r2SCAN+SOC run on MgS (magnesium sulfide) (P42/mnm), arsenic atom occupying a sulfur lattice site, 1 in 16 finished: calculated largest energy gap near the Fermi level = 2.191 eV, calculated energy gap between occupied and unoccupied states = 0.959 eV